Calculated properties

PBEsol run on V8Cr3W in C2/m, monoclinic finished: mean distance from Cr to its 14 nearest neighbours = 2.702 Å, mean distance from W to its 14 nearest neighbours = 2.712 Å
r2SCAN run on Nb4Cr4Sn in Imm2 finished: mean distance from Cr to its 14 nearest neighbours = 2.870 Å